Relaxed structures from a DFT study of Ge on Al's site at the perfect basal screw dislocation in AlN (P63mc)

They can include metastable forms and reference structures, such as a clean host or a free molecule. Learned potentials proposed many of the starting structures, and made any amorphous part.

The defect in the dipole's cell (Al287GeN288, charge -1), relaxed in r2SCAN:
576
Lattice="16.2484 -14.9327 1.5532 16.1962 14.9327 -1.5536 0 0 12.4276" pbc="T T T"
N 22.744 7.212 -0.685
Al 10.132 7.753 -0.59
Al 20.933 7.767 -0.488
N 20.94 9.67 -0.465
N 20.922 4.841 -0.4
Al 11.943 5.278 -0.381
N 11.928 7.172 -0.434
N 17.325 7.186 -0.375
Al 15.531 7.766 -0.36
N 15.531 9.663 -0.362
Al 11.931 10.238 -0.446
Al 17.325 10.254 -0.358
N 15.536 4.693 -0.28
Al 17.333 5.286 -0.293
N 17.322 12.151 -0.29
Al 15.528 12.737 -0.264
N 11.925 2.189 -0.156
N 17.294 2.196 -0.103
Al 15.524 2.792 -0.118
N 15.554 -0.3 0.132
Al 17.347 0.298 0.121
N 20.931 -0.351 0.234
Al 11.963 0.288 0.165
N 3.773 2.194 0.183
Al 29.053 2.788 0.172
N 17.351 -2.802 0.306
Al 15.566 -2.195 0.277
Al 22.696 0.235 0.329
N 25.424 2.183 0.336
N 11.97 -2.796 0.36
Al 20.947 -2.224 0.418
N 10.203 -0.308 0.353
Al 10.183 -2.193 0.501
Al 7.443 2.782 0.521
N 10.171 -5.263 0.619
Al 22.759 -4.688 0.644
N 22.748 -2.797 0.628
N 7.44 4.676 0.587
Al 25.445 5.262 0.579
N 26.386 -5.286 0.943
Al 6.539 -4.674 0.919
N 23.65 4.67 0.914
N 9.215 7.162 0.948
Al 23.652 7.774 0.855
N 6.525 -2.773 0.954
Al 9.226 5.264 0.959
Al 26.393 -2.202 1.061
Al 23.664 2.756 1.057
N 20.018 7.182 1.08
Al 12.835 7.761 1.127
N 12.837 9.653 1.114
Al 20.026 10.248 1.106
N 28.184 -2.804 1.2
Al 4.733 -2.204 1.167
N 26.417 -0.319 1.209
N 9.177 2.182 1.242
N 12.844 4.685 1.199
Al 20.008 5.256 1.179
N 14.629 7.177 1.194
Al 18.229 7.765 1.173
N 18.229 9.666 1.184
Al 14.63 10.247 1.194
Al 6.482 0.318 1.301
N 18.216 4.692 1.266
Al 14.638 5.279 1.259
N 14.631 12.142 1.273
Al 18.226 12.735 1.271
N 4.721 -0.306 1.371
N 31.777 -0.298 1.434
Al 28.172 0.286 1.397
Al 12.836 2.79 1.384
Al 18.231 2.773 1.429
Al 1.118 0.296 1.459
N 19.91 2.128 1.495
N 14.615 2.194 1.45
N 14.65 -12.739 1.666
Al 18.241 -12.141 1.697
N 12.874 -0.304 1.736
N 18.224 -0.331 1.698
Al 14.656 0.294 1.668
Al 20.01 0.319 1.723
N 28.158 2.187 1.718
N 18.258 -10.244 1.842
Al 14.666 -9.657 1.85
N 14.664 -2.792 1.846
Al 4.682 2.799 1.78
N 12.876 -10.248 1.908
Al 20.049 -9.649 1.933
N 14.663 -7.761 1.918
Al 18.256 -7.17 1.939
N 18.257 -5.28 1.934
Al 14.666 -4.685 1.922
Al 12.874 -2.198 1.887
Al 18.251 -2.207 1.856
Al 9.226 0.269 1.9
N 6.436 2.169 1.94
Al 26.38 2.792 1.879
N 20.05 -7.758 2.028
Al 12.869 -7.169 1.983
N 12.872 -5.277 1.998
Al 20.054 -4.693 2.016
N 20.042 -2.807 1.972
N 23.726 -0.327 2.011
N 9.243 -2.775 2.098
N 26.378 4.685 2.091
Al 6.506 5.262 2.13
N 9.246 -7.761 2.155
Al 23.669 -7.18 2.248
N 23.677 -5.281 2.222
Al 9.255 -4.674 2.185
Al 23.678 -2.21 2.199
N 7.462 -5.256 2.449
N 22.733 7.173 2.423
Al 25.471 -4.691 2.48
Al 7.458 -2.192 2.496
Al 22.722 5.263 2.493
Al 10.131 7.755 2.518
N 25.466 -2.797 2.573
N 10.155 4.677 2.559
Al 20.933 7.76 2.608
N 20.941 9.665 2.64
N 3.821 -2.786 2.721
N 7.504 -0.297 2.708
N 22.663 2.17 2.722
N 20.935 4.701 2.718
Al 11.942 5.278 2.726
N 11.927 7.173 2.673
N 17.322 7.179 2.734
Al 15.531 7.764 2.746
N 15.532 9.661 2.745
Al 11.931 10.239 2.661
Al 17.326 10.25 2.746
Al 29.084 -2.202 2.781
Al 25.44 0.268 2.769
Al 10.152 2.792 2.784
N 15.528 4.691 2.83
Al 17.325 5.277 2.81
N 17.323 12.148 2.816
Al 15.529 12.735 2.842
N 29.094 -0.306 2.934
Al 20.886 2.779 2.85
N 2.025 -0.299 2.986
Al 3.807 0.304 2.973
Al 30.871 0.292 3.006
N 11.925 2.188 2.953
N 17.281 2.195 3.015
Al 15.519 2.791 2.989
N 17.342 -12.739 3.226
Al 15.553 -12.146 3.237
N 15.552 -0.301 3.242
Al 17.343 0.302 3.218
N 20.948 -0.321 3.333
Al 11.963 0.287 3.273
N 3.773 2.194 3.29
Al 29.064 2.79 3.281
N 15.566 -10.248 3.387
Al 17.356 -9.653 3.404
N 17.352 -2.794 3.421
Al 15.564 -2.194 3.385
Al 22.698 0.327 3.401
N 25.407 2.188 3.42
N 20.957 -10.237 3.486
Al 11.968 -9.652 3.486
N 11.96 -7.755 3.542
N 17.356 -7.76 3.484
Al 15.562 -7.169 3.472
N 15.564 -5.276 3.477
Al 17.359 -4.684 3.48
N 11.968 -2.798 3.468
Al 20.958 -2.203 3.521
N 10.202 -0.309 3.461
Al 20.96 -7.174 3.6
N 20.966 -5.28 3.587
Al 11.967 -4.69 3.558
Al 10.182 -2.194 3.608
Al 7.443 2.783 3.628
Al 10.163 -7.17 3.693
N 10.169 -5.27 3.721
N 22.749 -2.792 3.738
N 7.44 4.677 3.694
Al 25.45 5.277 3.689
N 22.753 -7.774 3.775
Al 22.759 -4.684 3.753
N 26.385 -5.282 4.05
Al 6.537 -4.673 4.026
N 23.668 4.7 4.039
Al 23.647 7.765 3.953
N 6.524 -2.773 4.061
Al 23.657 2.801 4.121
Al 9.225 5.264 4.066
N 9.215 7.161 4.055
Al 26.394 -2.2 4.169
N 20.023 7.188 4.18
Al 12.834 7.762 4.233
N 12.838 9.654 4.221
Al 20.027 10.251 4.209
N 28.184 -2.803 4.308
Al 4.732 -2.203 4.273
N 26.42 -0.314 4.314
N 9.177 2.183 4.349
N 12.843 4.685 4.307
Al 20.025 5.286 4.262
N 14.627 7.177 4.301
Al 18.228 7.766 4.276
N 18.23 9.666 4.29
Al 14.63 10.247 4.299
Al 6.483 0.319 4.408
N 18.23 4.698 4.37
Al 14.636 5.28 4.367
N 14.631 12.143 4.379
Al 18.225 12.736 4.376
N 4.721 -0.305 4.477
N 31.779 -0.299 4.541
Al 28.177 0.287 4.503
N 19.996 2.203 4.51
Al 12.837 2.79 4.493
Al 18.221 2.79 4.519
Al 1.119 0.296 4.565
N 14.617 2.196 4.562
N 14.656 -12.741 4.775
Al 18.241 -12.141 4.804
N 12.875 -0.303 4.843
N 18.252 -0.295 4.804
Al 14.656 0.296 4.775
Al 20.038 0.321 4.824
N 28.155 2.19 4.819
N 18.258 -10.244 4.949
Al 4.682 2.8 4.886
N 12.876 -10.246 5.012
Al 14.667 -9.654 4.956
Al 20.049 -9.648 5.04
N 14.662 -7.759 5.024
Al 18.258 -7.166 5.046
N 18.261 -5.273 5.042
Al 14.666 -4.683 5.029
N 14.664 -2.789 4.955
Al 12.874 -2.198 4.994
Al 18.26 -2.189 4.961
Al 9.226 0.271 5.007
N 6.435 2.17 5.046
Al 26.377 2.798 4.977
N 20.05 -7.758 5.135
Al 12.868 -7.167 5.088
N 12.872 -5.275 5.104
Al 20.057 -4.681 5.122
N 20.049 -2.788 5.077
N 23.725 -0.297 5.11
N 9.243 -2.777 5.204
N 26.384 4.689 5.194
Al 6.505 5.263 5.237
N 9.248 -7.753 5.261
N 23.678 -5.281 5.328
Al 9.254 -4.678 5.289
Al 23.675 -2.187 5.302
Al 23.67 -7.179 5.354
N 22.733 7.188 5.532
N 7.46 -5.262 5.551
Al 25.469 -4.685 5.587
Al 7.459 -2.19 5.602
Al 22.732 5.285 5.602
Al 10.131 7.755 5.623
N 25.462 -2.788 5.68
N 10.155 4.677 5.666
Al 20.935 7.776 5.71
N 20.942 9.675 5.743
N 3.821 -2.784 5.826
N 7.505 -0.296 5.814
N 22.671 2.195 5.772
N 20.938 4.726 5.815
Al 11.942 5.278 5.833
N 11.927 7.173 5.78
N 17.323 7.184 5.839
Al 11.931 10.24 5.767
Al 29.085 -2.2 5.888
Al 25.445 0.272 5.875
Al 10.152 2.792 5.892
N 15.535 4.691 5.935
Al 17.328 5.285 5.913
Al 15.53 7.767 5.852
N 15.531 9.663 5.852
Al 17.325 10.254 5.851
N 17.322 12.15 5.921
Al 15.528 12.737 5.949
N 29.095 -0.304 6.041
Al 20.916 2.822 5.982
N 2.025 -0.298 6.093
Al 3.807 0.305 6.08
Al 30.872 0.293 6.113
N 11.925 2.189 6.06
N 17.32 2.206 6.114
Al 15.535 2.791 6.092
N 17.343 -12.739 6.334
Al 15.555 -12.145 6.345
N 15.565 -0.294 6.347
Al 17.355 0.31 6.331
N 20.955 -0.29 6.44
Al 11.963 0.288 6.38
N 3.773 2.195 6.397
Al 29.061 2.792 6.388
N 15.567 -10.247 6.493
Al 17.357 -9.652 6.509
N 17.359 -2.781 6.525
Al 15.568 -2.19 6.491
Al 22.714 0.354 6.523
N 25.42 2.19 6.517
N 20.957 -10.237 6.592
Al 11.973 -9.649 6.591
N 11.962 -7.752 6.648
N 17.357 -7.758 6.589
Al 15.564 -7.165 6.578
N 15.567 -5.272 6.583
Al 17.362 -4.675 6.586
N 11.969 -2.795 6.575
Al 20.962 -2.187 6.629
N 10.203 -0.308 6.567
Al 20.96 -7.172 6.706
N 20.965 -5.278 6.691
Al 11.968 -4.687 6.664
Al 10.182 -2.193 6.713
Al 7.443 2.783 6.735
Al 10.166 -7.162 6.798
N 10.171 -5.264 6.827
N 22.747 -2.79 6.837
N 7.44 4.677 6.801
Al 25.459 5.287 6.791
N 22.753 -7.773 6.881
Al 22.758 -4.682 6.855
Al 6.539 -4.668 7.128
N 23.676 4.708 7.136
Al 23.654 7.784 7.055
N 26.386 -5.283 7.153
N 6.526 -2.769 7.166
Al 23.687 2.806 7.175
Al 9.225 5.265 7.173
N 9.215 7.162 7.161
Al 26.395 -2.196 7.278
Al 20.017 5.322 7.349
N 20.018 7.217 7.277
Al 12.835 7.762 7.34
N 12.837 9.654 7.327
Al 20.026 10.256 7.315
N 28.185 -2.801 7.414
Al 4.733 -2.202 7.379
N 26.425 -0.31 7.42
N 12.846 4.685 7.413
N 14.629 7.177 7.407
Al 18.223 7.779 7.381
N 18.227 9.675 7.397
Al 14.629 10.249 7.406
Al 6.483 0.32 7.515
N 9.177 2.183 7.456
N 18.23 4.712 7.475
Al 14.639 5.28 7.473
N 14.63 12.144 7.486
Al 18.225 12.738 7.483
N 4.721 -0.304 7.584
N 31.778 -0.298 7.649
Al 28.179 0.29 7.611
N 20.016 2.231 7.591
Al 12.841 2.79 7.597
Al 18.234 2.808 7.639
Al 1.118 0.297 7.672
N 14.626 2.197 7.663
N 14.654 -12.739 7.881
Al 18.241 -12.141 7.911
N 12.879 -0.301 7.948
N 18.264 -0.283 7.915
Al 14.661 0.298 7.881
Al 20.051 0.342 7.948
N 28.152 2.192 7.927
Al 4.682 2.8 7.993
N 12.88 -10.245 8.117
N 18.258 -10.243 8.055
Al 14.669 -9.653 8.061
Al 20.049 -9.648 8.146
N 14.664 -7.757 8.129
N 18.262 -5.273 8.146
Al 14.668 -4.68 8.135
N 14.666 -2.786 8.06
Al 12.876 -2.196 8.1
Al 18.265 -2.183 8.07
Al 9.226 0.27 8.114
Al 26.372 2.801 8.093
N 20.05 -7.759 8.24
Al 12.871 -7.164 8.194
Al 18.257 -7.166 8.152
N 12.874 -5.272 8.21
Al 20.058 -4.68 8.226
N 20.052 -2.786 8.179
N 23.751 -0.343 8.207
N 6.435 2.171 8.153
N 9.244 -2.771 8.31
N 26.395 4.695 8.294
Al 6.505 5.262 8.344
N 9.253 -7.744 8.366
N 23.679 -5.281 8.432
Al 9.257 -4.669 8.395
Al 23.685 -2.216 8.405
Al 23.669 -7.179 8.459
N 22.738 7.218 8.631
N 7.464 -5.248 8.655
Al 25.474 -4.693 8.694
Al 7.459 -2.189 8.709
N 22.715 2.116 8.745
Al 22.743 5.326 8.69
Al 10.132 7.753 8.731
N 25.471 -2.801 8.787
N 10.156 4.677 8.773
Al 20.937 7.788 8.812
N 3.82 -2.78 8.932
N 7.505 -0.295 8.922
N 20.937 4.784 8.881
Al 11.944 5.277 8.94
N 11.929 7.172 8.887
N 17.324 7.189 8.946
N 20.941 9.684 8.85
Al 11.931 10.24 8.874
Al 29.084 -2.198 8.996
Al 25.444 0.279 8.982
Al 10.154 2.792 8.997
N 15.536 4.693 9.042
Al 17.328 5.289 9.022
Al 15.529 7.768 8.959
N 15.531 9.664 8.959
Al 17.324 10.259 8.959
N 17.321 12.154 9.029
N 29.093 -0.303 9.15
Al 20.998 2.866 9.057
Al 15.527 12.738 9.056
N 2.025 -0.297 9.199
Al 3.807 0.304 9.187
Al 30.869 0.294 9.221
N 11.927 2.189 9.165
N 17.315 2.209 9.215
Al 15.532 2.793 9.198
N 17.342 -12.738 9.44
Al 17.357 0.31 9.443
Al 15.553 -12.144 9.452
N 15.566 -0.294 9.453
Al 11.964 0.288 9.486
N 3.773 2.195 9.504
Al 29.055 2.792 9.497
N 15.566 -10.247 9.6
Al 17.357 -9.652 9.616
N 17.356 -2.788 9.625
Al 15.569 -2.191 9.597
N 20.96 -0.303 9.554
Al 22.733 0.297 9.601
N 25.389 2.202 9.626
N 20.957 -10.236 9.699
Al 11.98 -9.647 9.696
N 17.356 -7.759 9.695
Al 15.563 -7.167 9.685
N 15.565 -5.274 9.689
Al 17.361 -4.681 9.69
N 11.971 -2.794 9.681
Al 20.963 -2.199 9.736
N 10.204 -0.307 9.674
N 11.966 -7.749 9.753
Al 20.959 -7.176 9.811
N 20.965 -5.283 9.794
Al 11.971 -4.684 9.771
Al 10.184 -2.192 9.821
Al 7.443 2.782 9.842
Al 10.173 -7.152 9.902
N 10.173 -5.256 9.932
N 22.748 -2.801 9.942
N 7.44 4.677 9.907
Al 25.487 5.305 9.888
N 22.754 -7.773 9.987
Al 22.758 -4.69 9.962
Al 6.541 -4.666 10.237
Al 23.572 2.873 10.221
N 23.718 4.773 10.206
Al 23.662 7.784 10.164
N 26.387 -5.287 10.262
N 6.526 -2.767 10.273
Al 9.226 5.264 10.28
N 9.215 7.161 10.269
Al 26.393 -2.196 10.384
Al 20.012 5.357 10.439
N 20.018 7.233 10.385
Al 12.835 7.762 10.447
N 12.837 9.654 10.434
Al 20.027 10.251 10.426
N 28.183 -2.801 10.521
Al 4.733 -2.203 10.487
N 26.417 -0.309 10.529
N 12.846 4.685 10.52
N 14.629 7.178 10.514
Al 18.219 7.786 10.491
N 18.225 9.678 10.504
Al 14.629 10.249 10.514
Al 6.483 0.318 10.622
N 9.177 2.183 10.562
N 18.239 4.71 10.582
Al 14.639 5.281 10.581
N 14.63 12.144 10.593
Al 18.225 12.735 10.591
N 4.721 -0.305 10.691
Al 28.171 0.293 10.719
N 19.917 2.13 10.656
Al 12.84 2.79 10.704
N 31.777 -0.297 10.756
Al 1.118 0.296 10.78
N 14.623 2.197 10.768
Al 18.201 2.804 10.763
N 14.65 -12.738 10.988
Al 18.241 -12.141 11.018
N 18.245 -0.314 11.023
Al 14.659 0.297 10.988
N 28.139 2.194 11.033
N 12.877 -0.302 11.055
Al 20.034 0.295 11.082
Al 4.682 2.799 11.1
N 12.877 -10.244 11.227
N 18.257 -10.243 11.162
Al 14.667 -9.655 11.17
N 14.663 -7.759 11.237
Al 14.666 -4.684 11.242
N 14.665 -2.79 11.165
Al 12.876 -2.196 11.208
Al 18.256 -2.203 11.177
Al 9.226 0.27 11.221
Al 26.343 2.797 11.196
Al 20.049 -9.649 11.253
N 20.05 -7.759 11.347
Al 12.869 -7.167 11.304
Al 18.256 -7.17 11.258
N 12.872 -5.274 11.318
N 18.258 -5.28 11.252
Al 20.055 -4.692 11.331
N 20.045 -2.804 11.28
N 23.73 -0.347 11.32
N 6.436 2.17 11.26
N 9.245 -2.773 11.418
N 26.382 4.691 11.409
N 9.267 -7.727 11.47
N 23.678 -5.282 11.541
Al 9.259 -4.673 11.505
Al 23.681 -2.22 11.509
Ge 21.345 3.046 11.46
Al 6.506 5.262 11.451
Al 23.67 -7.181 11.567
N 7.464 -5.248 11.765
Al 25.473 -4.694 11.8
Al 7.459 -2.192 11.818
Al 22.765 5.325 11.786
N 25.469 -2.803 11.893
N 10.156 4.677 11.88
N 3.821 -2.783 12.041
N 7.505 -0.297 12.03
Al 29.083 -2.199 12.102
Al 25.43 0.277 12.091
N 22.744 2.016 12.099
Al 10.153 2.792 12.104
N 2.025 -0.298 12.307
N 29.091 -0.303 12.255
Al 3.807 0.303 12.294
Al 30.869 0.293 12.327
N 17.342 -12.739 12.547
Al 15.552 -12.145 12.559
N 15.566 -10.248 12.708
Al 17.356 -9.654 12.724
N 20.957 -10.237 12.806
Al 11.972 -9.653 12.81
N 17.356 -7.761 12.803
Al 15.562 -7.17 12.793
N 15.562 -5.279 12.797
Al 17.358 -4.689 12.798
N 11.964 -7.754 12.864
Al 20.96 -7.175 12.919
N 20.964 -5.282 12.904
Al 11.969 -4.688 12.88
Al 10.169 -7.162 13.019
N 22.754 -7.774 13.095
